DFT results

(10-10) face of GaN with all outermost Ga singly NH2-terminated and all outermost N singly H-terminated, reaction N-GaMe2* + N → N-GaMe(CH2)* + NH (hydrogen abstraction by a radical; following N-H* + GaMe3 → N-GaMe2* + CH4; the grafted Ga is bonded to one N and one NH2 of the surface), 0.99 nm² cell
functional: r2SCAN+rVV10
saddle-point distance R(N···H) of the bond formed in the reaction: 1.18 angstrom
TS bond length of the scissile C-H bond: 1.48 angstrom
saddle-point imaginary-mode frequency (lower bound): 1006 1/cm